r2SCAN run on Cd3HgS2Se2 [R3m] (remark: without LO-TO splitting) finished: top zone-centre optical mode = 284 cm⁻¹